DFT results

1. RbKCdO2 in I4mm: MACE-MPA-0+D3(BJ) (machine-learned potential) lowest zone-center optical phonon frequency (negative if imaginary) 63.47 cm^-1
2. FeRu5Si4 in P4/mmm: DFT (PBEsol) (remark: not the ground state) lowest zone-center optical phonon frequency (negative if imaginary) 49.64 cm^-1
3. Sr3Bi2O8 in R-3m: DFT (PBEsol) lowest zone-center optical phonon frequency (negative if imaginary) -128.8 cm^-1
4. Ba4Mg3Al in P4/mmm: hybrid DFT (HSE06) lowest zone-center optical phonon frequency (negative if imaginary) 41.07 cm^-1
5. Ag2HgSnSTe3 in Cc: N12 lowest zone-center optical phonon frequency (negative if imaginary) 23.25 cm^-1
6. IrRhIn4 in P4/mmm: PET-OMAD-S (machine-learned potential) lowest zone-center optical phonon frequency (negative if imaginary) 77.03 cm^-1
7. CaBi2SnO6 in P-6m2: SevenNet-l3i5 (machine-learned potential) lowest zone-center optical phonon frequency (negative if imaginary) -142.9 cm^-1
8. C18H10Te4 in P-1, under an applied pressure of 3 GPa: rVV10 lowest zone-center optical phonon frequency (negative if imaginary) 40.38 cm^-1
9. CuIn3P2Te2 in P-4m2: DFT-LDA lowest zone-center optical phonon frequency (negative if imaginary) 41.44 cm^-1
10. TlAuCdS2 in P2/c: DFT (PBEsol) lowest zone-center optical phonon frequency (negative if imaginary) 28.15 cm^-1
11. Sr2In6Cd in P-3m1: MACE-MPA-0 (machine-learned potential) lowest zone-center optical phonon frequency (negative if imaginary) 27.18 cm^-1
12. Sc3Te2S2 in C2/m: MACE-MPA-0 (machine-learned potential) lowest zone-center optical phonon frequency (negative if imaginary) 68.17 cm^-1
13. PdNi2 in C2/m: PET-OMat-S (machine-learned potential) lowest zone-center optical phonon frequency (negative if imaginary) 136.2 cm^-1
14. Fe5Co2Ni5 in C2/m: EAM (force field) lowest zone-center optical phonon frequency (negative if imaginary) 140.6 cm^-1
15. BaPbSn2O6 in Amm2: SevenNet-l3i5 (machine-learned potential) lowest zone-center optical phonon frequency (negative if imaginary) 43.50 cm^-1
16. YAgAl in P-62m: DFT (PBEsol) lowest zone-center optical phonon frequency (negative if imaginary) 93.10 cm^-1
17. C3H6S in P2_1/c, under an applied pressure of 1.5 GPa: rVV10 lowest zone-center optical phonon frequency (negative if imaginary) 52.29 cm^-1
18. Mn2Fe3Al in P4/mmm: PET-OMat-S (machine-learned potential) lowest zone-center optical phonon frequency (negative if imaginary) 150.0 cm^-1
19. Ba3Au2P4 in C2/m: PET-OMat-S (machine-learned potential) lowest zone-center optical phonon frequency (negative if imaginary) 37.84 cm^-1
20. MnCu4Cd5 in P4/mmm: PET-OMat-S (machine-learned potential) lowest zone-center optical phonon frequency (negative if imaginary) 48.17 cm^-1
21. Cd2AsCl in R3m: PET-OMAD-S (machine-learned potential) lowest zone-center optical phonon frequency (negative if imaginary) 23.98 cm^-1
22. Co4NiAl3 in P4mm: PET-OMat-S (machine-learned potential) lowest zone-center optical phonon frequency (negative if imaginary) 118.6 cm^-1
23. Sc4FeZn3 in P4/mmm: PET-OMat-S (machine-learned potential) lowest zone-center optical phonon frequency (negative if imaginary) 69.41 cm^-1
24. RbBiCl6 in R-3m: PET-OMat-S (machine-learned potential) lowest zone-center optical phonon frequency (negative if imaginary) -43.77 cm^-1